| Compound | Space group | Case | Theory | Calculated energy band gap [eV] |
|---|---|---|---|---|
| ScTi4In5 | P4/mmm | (110) surface, 8.5 Å film | HSE03 | 0.00 |
| intermetallic Fe₂CoPt | I4̄m2, #119 | - | DFT-HSE06 | 0.00 |